{"compound": "SiH2I2* → SiHI2* + H* on the Si-terminated TaSi2(10-12) surface with 7.9 CH3O/nm² preadsorbed", "system": "1.53 nm² cell", "method": "optB88-vdW//rev-vdW-DF2", "remark": "not checked against measurements; the surface itself rearranges; the layer rearranges into a lower form than its reference; an adsorbed state may be short-lived; it may split as it lands; the layer has a lower arrangement that the search missed; the search may have missed a lower arrangement of the layer; may include a further rebuilding of the surface", "reaction energy (each species adsorbed separately) [eV]": 0.03}
{"compound": "clean germanium-terminated silicon (001) surface, 2×1", "system": "reaction Al (second layer) + Ge (top layer) → Al (top layer) + Ge (second layer) (direct exchange between the top two layers; the two bonded atoms swap places directly, with no adatom or vacancy to help), 2.36 nm² cell", "method": "r2SCAN+rVV10", "remark": "not checked against measurements; the reference surface relaxed to a lower form", "reaction energy [eV]": -0.31, "reaction energy (to the product, at the best site found) [eV]": -0.40}
{"compound": "reaction Ni(EtCp)2* → Ni(cyclo[C(CHCH3)CHCHCHCH])(EtCp)* + H* on Ni/Si-terminated NiSi(010) (axes b < a < c)", "method": "rev-vdW-DF2", "remark": "this method puts whole depositions too far uphill; an adsorbate's ring lies on the surface, and has nearly left its metal", "reaction energy (each species adsorbed separately) [eV]": -1.39}
{"compound": "Ge(111), with one H on each top Ge atom", "system": "etch step (*Ge)SiH3 + H(g) → *Ge• + SiH4(g) (H• breaking the last Si-Ge back bond, from the Si side), 1.25 nm² cell", "method": "r2SCAN+rVV10", "remark": "not checked against measurements", "reaction energy (from the separated reactants to the separated products) [eV]": -1.19, "reaction energy (from the separated reactants to the adsorbed products, before desorption) [eV]": -1.36, "desorption energy of the gaseous product [eV]": 0.17}
{"compound": "the reaction Si2H6* + Br* → SiH3SiH2* + HBr* on Sc/Si-terminated ScSi(010) (axes c < a < b)", "method": "r2SCAN+rVV10//rev-vdW-DF2", "remark": "not checked against measurements", "reaction energy (each species adsorbed separately) [eV]": 2.45}
{"compound": "fluorinated monoclinic ZrO2(-111) surface at a F coverage of 18.0 nm⁻²", "system": "ligand transfer F* + AlCl(CH3)2 → Cl* + AlF(CH3)2, which hands Cl to a top Zr atom (originally bonded to 5 F and 3 O; already with 1 Cl in place of as many F), 1.33 nm² cell", "method": "RPBE//r2SCAN+rVV10", "remark": "not checked against measurements; the ligand ends on another atom; the starting surface has a lower form; the surface is metastable, as it has a lower form", "reaction energy (from the separated reactants to the separated products) [eV]": 0.20, "desorption energy of the gaseous product [eV]": -0.43}
{"compound": "reaction CH* → C* + H* on Si-terminated tetragonal WSi2(112) precovered with 4.8 F per nm²", "system": "1.24 nm² cell", "method": "RPBE//rev-vdW-DF2", "remark": "not checked against measurements; the surface itself rearranges", "reaction energy (each species adsorbed separately) [eV]": 1.20}
{"compound": "Al(111) clean surface", "system": "reaction Br* + H* → HBr (ligand's removal by adsorbed hydrogen; following HBr → Br* + H*), 1.10 nm² cell", "method": "RPBE//r2SCAN+rVV10", "remark": "not checked against measurements", "reaction energy (to the separated products) [eV]": 0.80, "reaction energy (to the adsorbed products, before desorption) [eV]": 0.80, "desorption energy of the gaseous product [eV]": 0.00}
{"compound": "hydroxylated α-cristobalite SiO2(101) (single silanols, 4.9 OH/nm²)", "system": "reaction O-Al(NMe2)2* + NH3 → O-Al(NH2)(NMe2)* + HNMe2 (co-reactant's ligand exchange; following O-H* + Al(NMe2)3 → O-Al(NMe2)2* + HNMe2; the grafted Al is bonded to one O and one OH of the surface), 1.63 nm² cell", "method": "r2SCAN+rVV10", "remark": "not checked against measurements", "reaction energy (from the separated reactants to the separated products) [eV]": 0.86, "reaction energy (from the separated reactants to the separated products, at the best site found) [eV]": -0.02, "reaction energy (from the separated reactants to the adsorbed products, before desorption) [eV]": -1.06, "desorption energy of the gaseous product [eV]": 1.93}
{"compound": "amorphous GeSe2", "system": "reaction Ge-Se + NH3 → Ge-NH2 + H-Se of one molecule with one Ge-Se bond, at one 2.37 Å bond picked for a low transition state, with the attacked Ge bonded to 4 Se, and the leaving Se to 2 Ge at an angle of 101° to the bond", "method": "r2SCAN on r2SCAN+rVV10 geometries", "remark": "the same calculation in r2SCAN+rVV10 missed its lab check on reaction energies; a learned potential made the glass", "reaction energy (from the free gas and the empty glass, negative if favourable) [eV]": 0.45}
{"compound": "otherwise adsorbate-free Si(001)-(2×1)", "system": "reaction GeCl3* → GeCl2* + Cl* (decomposition of an adsorbed fragment; the group's Cl moves to a surface Si atom that is two bonds from its site, and its Ge atom bonds to a surface Si atom that is two bonds from its site) at the two atoms of one dimer (Si-GeCl3 and Si-Cl), 2.36 nm² cell", "method": "rev-vdW-DF2//r2SCAN+rVV10", "remark": "not checked against measurements; the path was followed in a higher electronic state; the surface rearranged as it relaxed", "reaction energy [eV]": -0.83}
{"compound": "the reaction N2H4* → NH2NH* + H* on Ir(111) precovered with 7.8 F per nm²", "system": "1.03 nm² cell", "method": "r2SCAN+rVV10//rev-vdW-DF2", "remark": "not checked against measurements", "reaction energy (each species adsorbed separately) [eV]": 0.75}